Calculations on tetragonal La3In in No. 139 with r2SCAN meta-GGA (remark: the magnetic order is undecided) yield a net magnetic moment of 0.17 μB per atom. With DFT (PBE), we obtain for Ce2CuAs4 in I-4m2 a net magnetic moment of 0.00 μB per atom. With r2SCAN meta-GGA, we obtain for cubic CsLiSO4 in No. 216 a net magnetic moment of 0.00 μB per atom. With DFT (PBE), we obtain for orthorhombic Ba2Si in No. 62 a net magnetic moment of 0.00 μB per atom. With DFT (PBE), we obtain for orthorhombic SmRu2SiC in No. 63 (remark: 4f moments left out) a net magnetic moment of 0.00 μB per atom. Calculations on monoclinic AuI2Br in No. 14 with r2SCAN+D4 yield a net magnetic moment of 0.00 μB per atom. Calculations on tetragonal Mn3CuN in No. 123 with r2SCAN meta-GGA yield a net magnetic moment of 0.00 μB per atom. With r2SCAN meta-GGA, we obtain for tetragonal Na3CoO4 in No. 121 a net magnetic moment of 0.00 μB per atom. With r2SCAN meta-GGA, we obtain for trigonal PdTiF6 in No. 149 a net magnetic moment of 0.00 μB per atom. With r2SCAN meta-GGA, we obtain for cubic Na2Ca2(O2)3 in No. 199 a net magnetic moment of 0.00 μB per atom. With r2SCAN meta-GGA, we obtain for orthorhombic WRe2B in No. 62 a net magnetic moment of 0.00 μB per atom. Calculations on rhombohedral Tl2Sb2S in No. 166 with r2SCAN+rVV10 yield a net magnetic moment of 0.00 μB per atom.